DFT results

hybrid DFT (HSE06) run on magnesium on the gallium site near the interface of a-HfO2 on a-InGa3Zn2O8, site in the amorphous InGa3Zn2O8 film, 0.5 Å off interface 2, CN = 4 (O) (remark: one site in one model; shallow levels aren't counted) finished: energetically favored charge state with the Fermi level at the top of the valence band of amorphous InGa3Zn2O8 = 1 e, stable charge state with the Fermi level at the conduction band minimum of a-InGa3Zn2O8 = -1 e